{"formula": "alpha-quartz SiO2", "sg": "P3221", "case": "P on Si's site next to interstitial O, in its lowest form at each charge", "xc": "DD-r2SCAN", "remark": "not checked against measurements", "relaxation volume (charge -1, Fermi level at the valence band top) [Å³]": 18.0, "relaxation volume (charge -1, Fermi level at the conduction band bottom) [Å³]": -2.7, "slope of the formation energy with tensile biaxial strain in the (001) plane (charge -1, Fermi level at the valence band top) [meV/%]": -144, "slope of the formation energy with tensile strain under uniaxial stress along [100] (charge -1, Fermi level at the valence band top, minimum over orientations) [meV/%]": -71, "slope of the formation energy with tensile strain under uniaxial stress along [100] (charge -1, Fermi level at the valence band top, maximum over orientations) [meV/%]": -53}
{"formula": "otherwise H-terminated Si(110)", "case": "reaction GeCl4(g) → GeCl3* + Cl* (dissociative adsorption) at two bonded surface atoms (bare Si and bare Si), 1.25 nm² simulation cell", "xc": "transition-state theory on rev-vdW-DF2//r2SCAN+rVV10", "remark": "r2SCAN+rVV10 missed its lab check on barriers", "log10 of the rate constant of crossing the barrier in s⁻¹ (from the adsorbed state, 800 °C)": 12.0, "log10 of the rate constant of crossing the barrier in s⁻¹ (from the adsorbed state, 1000 °C)": 12.0}
{"formula": "dissociation of adsorbed C2H4 into 2 adsorbed CH2 on Mo(110)", "xc": "RPBE//rev-vdW-DF2", "activation barrier from the adsorbed reactant [eV]": 0.93, "energy of the transition state relative to the gas-phase reactant [eV]": -0.02}
{"formula": "W", "sg": "Im-3m", "case": "interstitial N at the 1/2⟨111⟩ edge dislocation, Burgers vector 1/2⟨111⟩, line along ⟨112⟩, glide plane (110), one defect per 7.7 Å of line", "xc": "r2SCAN on PBEsol geometries", "remark": "this method missed its lab check", "binding energy to the dislocation (positive if they attract) [eV]": 2.23}
{"formula": "amorphous InGaZnO4 of low density (4.75 g/cm³)", "case": "O atom (neighbours Ga at 1.80 Å (which has 4 O), Zn at 1.95 Å (4 O), In at 2.13 Å (5 O)), defect-free, quenched sample 7", "xc": "r2SCAN ΔSCF", "remark": "not checked against measurements; a learned potential made the glass", "core-level O 1s binding-energy shift (relative to its element's mean in the defect-free film) [eV]": -0.26}
{"formula": "gaseous Al(PH3)", "case": "name: (phosphine)aluminium", "xc": "binary-encounter-Bethe (BEB) theory on Hartree-Fock orbitals with an ωB97M-V threshold", "remark": "not checked against measurements", "electron-impact ionization rate coefficient (Maxwellian electrons, kT = 2 eV) [m³/s]": 3.9e-15, "electron-impact ionization rate coefficient (Maxwellian electrons, kT = 3 eV) [m³/s]": 1.4e-14, "electron-impact ionization rate coefficient (Maxwellian electrons, kT = 5 eV) [m³/s]": 4.4e-14, "electron-impact ionization rate coefficient (Maxwellian electrons, kT = 10 eV) [m³/s]": 1.3e-13}
{"formula": "Rh(C2H5)(PF3)2(a) → Rh(PF3)2(a) + C2H5(a) on the rhodium (111) surface", "xc": "RPBE//rev-vdW-DF2", "remark": "this method puts whole depositions too far uphill", "reaction energy (each species adsorbed separately) [eV]": -0.11}
{"formula": "amorphous In-Ga-Zn oxide (In:Ga:Zn = 4:2:3)", "case": "O atom (bonded to 1 In, 1 Ga and 1 Zn; 4.00 Å from the defect) at interstitial H (charge -1; as a hydroxyl; nearest metals In at 2.3 Å, In at 2.5 Å, Zn at 2.5 Å, In at 2.6 Å and In at 2.8 Å)", "xc": "HSE06 on r2SCAN geometries", "remark": "such values missed their lab check; a learned potential made the glass; metals trap two of the electrons, and in HSE06 such forms are almost never as stable as charge +1", "quadrupole coupling C_Q of ¹⁷O [MHz]": 4.95}